Computed values

polar orthorhombic Pca2_1 phase of HfO₂ with 12.5% of its cations replaced by Y plane by plane in adjacent planes normal to its a axis and 3.12% of its O sites vacant for charge compensation, at zero stress, Hf₂₈Y₄O₆₂ supercell without domain walls, tensor axes: 1 long axis, 3 along P (P = 0 in fluorite); hybrid DFT (HSE06) (remark: not checked against measurements); piezo coefficient d33 -1.3 pm/V; piezo coefficient d31 -0.6 pm/V; piezo coefficient d32 -2.3 pm/V; piezo coefficient d15 -0.8 pm/V; piezo coefficient d24 8.8 pm/V; clamped-film piezoelectric coefficient d33,f along c -2.21 pm/V